{"formula": "wurtzite GaN", "sg": "P6₃mc, hexagonal", "case": "K_{Ga}, charge -1, spin 1/2, about Cs symmetry, nucleus: Ga with 4 N at 1.93 to 1.94 Å, 1.94 Å from the atom with the most spin, mean of 2 alike", "xc": "PBEsol on HSE06 geometries", "⁶⁹Ga nuclear quadrupole coupling eQV_zz/h [MHz]": 12.4, "local spin population from Voronoi analysis [electrons]": -0.004}
{"formula": "beta-Ga₂O₃", "sg": "C2/m, monoclinic", "case": "(Ge_{Ga} + Be_{Ga}) complex, charge +1, spin 1/2, on the Ga site with 4 O at a mean 1.84 Å and the Ga site with 4 O at a mean 1.84 Å, about C1 symmetry, nucleus: Ga with 6 O at 1.91 to 2.09 Å, 2.09 Å from the atom with the most spin", "xc": "DFT-HSE06", "⁶⁹Ga nuclear quadrupole coupling eQV_zz/h [MHz]": -19.3, "asymmetry parameter η": 0.80, "local spin population from Voronoi analysis [electrons]": -0.007, "PAW-sphere s spin population of the atom [electrons]": -0.003, "p-orbital spin population in the atom's PAW sphere [electrons]": -0.006, "d contribution to the site's PAW-sphere spin magnetisation [electrons]": -0.001}